At the DFT (PBEsol) level, GaInNAs in Pmn2_1 (ε_biax = -1% in the (001) plane) shows a volume of 18 Å³/atom. According to hybrid DFT (HSE06), TiNbAl6 in Cmmm has a calculated band gap of 0.0 eV.